{"compound": "Pt2GeSi", "system": "(100) film, about 10 Å thick ({110} on the underlying tetragonal axes), with Ti for the outermost Ge", "method": "GGA-PBEsol", "mean distance to the nearest neighbour [Å]": 2.446, "height between the outermost atoms [Å]": 7.593, "distance from a replaced site to the nearest atom of the rest of the film [Å]": 2.435}
{"compound": "(110)-oriented NiW surface", "space_group": "P4/mmm", "system": "thickness t = 9.4 Å", "method": "GGA-PBEsol", "mean distance to the nearest neighbour [Å]": 2.548, "distance between the film's outermost nuclei [Å]": 7.364, "shortest distance between two atoms [Å]": 2.492}
{"compound": "Ta2NbCN2", "space_group": "Amm2", "system": "(010) surface, 4.6 Å film", "method": "GGA-PBE", "mean distance to the nearest neighbour [Å]": 2.010, "distance between the film's outermost nuclei [Å]": 3.717, "shortest distance between two atoms [Å]": 1.973}
{"compound": "Sn", "space_group": "Fm-3m", "system": "(110) surface, 3.4 Å film", "method": "GGA-PBE", "mean distance to the nearest neighbour [Å]": 3.188, "distance between the film's outermost nuclei [Å]": 1.191, "shortest distance between two atoms [Å]": 3.188}
{"compound": "(110)-oriented PtReS2Te2 surface", "space_group": "Imm2", "system": "thickness t = 5.1 Å", "method": "GGA-PBEsol", "mean distance to the nearest neighbour [Å]": 2.396, "distance between the film's outermost nuclei [Å]": 3.218, "shortest distance between two atoms [Å]": 2.258}
{"compound": "Ca3MnO4", "space_group": "C2/m", "system": "(010) surface, 5.0 Å film", "method": "GGA-PBEsol", "mean distance to the nearest neighbour [Å]": 2.095, "distance between the film's outermost nuclei [Å]": 3.324, "shortest distance between two atoms [Å]": 1.902}
{"compound": "(0001)-oriented tin(IV) oxide surface", "space_group": "P3_221", "system": "thickness t = 8.3 Å", "method": "r²SCAN", "mean distance to the nearest neighbour [Å]": 1.952, "distance between the film's outermost nuclei [Å]": 6.099, "shortest distance between two atoms [Å]": 1.919}
{"compound": "(010)-oriented ordered Sc0.5In0.5N surface", "space_group": "C2/m", "system": "thickness t = 4.8 Å", "method": "r²SCAN", "mean distance to the nearest neighbour [Å]": 2.183, "distance between the film's outermost nuclei [Å]": 3.330, "shortest distance between two atoms [Å]": 2.047}
{"compound": "(010)-oriented Mo2WTa3 surface", "space_group": "Amm2", "system": "thickness t = 6.4 Å", "method": "r²SCAN", "mean distance to the nearest neighbour [Å]": 2.572, "distance between the film's outermost nuclei [Å]": 4.769, "shortest distance between two atoms [Å]": 2.474}
{"compound": "(100)-oriented ordered Sn0.5Si0.5O2 surface", "space_group": "Pmn2_1", "system": "thickness t = 5.9 Å", "method": "GGA-PBEsol", "mean distance to the nearest neighbour [Å]": 1.769, "distance between the film's outermost nuclei [Å]": 5.979, "shortest distance between two atoms [Å]": 1.639}
{"compound": "(001)-oriented BiCdS2Cl surface", "space_group": "Pnma", "system": "thickness t = 12.5 Å", "method": "GGA-PBEsol", "mean distance to the nearest neighbour [Å]": 2.555, "distance between the film's outermost nuclei [Å]": 10.98, "shortest distance between two atoms [Å]": 2.450}
{"compound": "Sc2In2AlN5", "space_group": "C2/m", "system": "(100) surface, 4.6 Å film", "method": "r²SCAN", "mean distance to the nearest neighbour [Å]": 2.081, "distance between the film's outermost nuclei [Å]": 3.581, "shortest distance between two atoms [Å]": 1.894}
{"compound": "(110)-oriented PbGe surface", "space_group": "F-43m", "system": "thickness t = 11.4 Å", "method": "GGA-PBE", "mean distance to the nearest neighbour [Å]": 2.784, "distance between the film's outermost nuclei [Å]": 9.805, "shortest distance between two atoms [Å]": 2.758}
{"compound": "MgCd3", "system": "(0001) film, about 10 Å thick, with Sc for the outermost Mg", "method": "GGA-PBEsol", "mean distance to the nearest neighbour [Å]": 3.012, "height between the outermost atoms [Å]": 7.663, "distance from a replaced site to the nearest atom of the rest of the film [Å]": 3.034}
{"compound": "(10-10)-oriented Al2ScGa3N6 surface", "space_group": "P31m", "system": "thickness t = 4.9 Å", "method": "GGA-PBE", "mean distance to the nearest neighbour [Å]": 1.866, "distance between the film's outermost nuclei [Å]": 3.450, "shortest distance between two atoms [Å]": 1.801}
{"compound": "lanthanum diiodide", "space_group": "I4/mmm", "system": "atomically thin sheet, number of layers: 3", "method": "PBE+D3(BJ)", "mean distance to the nearest neighbour [Å]": 3.344, "height between the outermost atoms [Å]": 17.54, "mean spacing of the layers [Å]": 6.870}
{"compound": "(110)-oriented PtCu surface", "space_group": "P4/mmm", "system": "thickness t = 5.9 Å", "method": "GGA-PBE", "mean distance to the nearest neighbour [Å]": 2.644, "distance between the film's outermost nuclei [Å]": 3.888, "shortest distance between two atoms [Å]": 2.627}
{"compound": "(11-20)-oriented Ga2InSbAs2 surface", "space_group": "P3m1", "system": "thickness t = 4.2 Å", "method": "DFT-LDA", "mean distance to the nearest neighbour [Å]": 2.453, "distance between the film's outermost nuclei [Å]": 2.826, "shortest distance between two atoms [Å]": 2.377}
{"compound": "ScTaMnCo", "space_group": "P4mm", "system": "(110) surface, 6.5 Å film", "method": "GGA-PBEsol", "remark": "doubtful", "mean distance to the nearest neighbour [Å]": 2.530, "distance between the film's outermost nuclei [Å]": 4.753, "shortest distance between two atoms [Å]": 2.447}
{"compound": "(110)-oriented c-boron monophosphide surface", "system": "thickness t = 4.8 Å", "method": "GGA-PBEsol", "mean distance to the nearest neighbour [Å]": 1.923, "distance between the film's outermost nuclei [Å]": 3.534, "shortest distance between two atoms [Å]": 1.915}
{"compound": "(001)-oriented rock salt scandium monophosphide surface", "space_group": "Fm-3m", "system": "thickness t = 15.9 Å", "method": "GGA-PBE", "mean distance to the nearest neighbour [Å]": 2.628, "distance between the film's outermost nuclei [Å]": 13.44, "shortest distance between two atoms [Å]": 2.571}
{"compound": "(100)-oriented CuSeS surface", "space_group": "Pca2_1", "system": "thickness t = 6.0 Å", "method": "GGA-PBE", "mean distance to the nearest neighbour [Å]": 2.289, "distance between the film's outermost nuclei [Å]": 4.356, "shortest distance between two atoms [Å]": 2.244}
{"compound": "(010)-oriented TaAsP surface", "space_group": "C2/m", "system": "thickness t = 8.3 Å", "method": "r²SCAN", "mean distance to the nearest neighbour [Å]": 2.441, "distance between the film's outermost nuclei [Å]": 6.878, "shortest distance between two atoms [Å]": 2.194}
{"compound": "Ga2PAs", "space_group": "P3m1", "system": "(11-20) surface, 7.8 Å film", "method": "GGA-PBEsol", "mean distance to the nearest neighbour [Å]": 2.348, "distance between the film's outermost nuclei [Å]": 6.501, "shortest distance between two atoms [Å]": 2.299}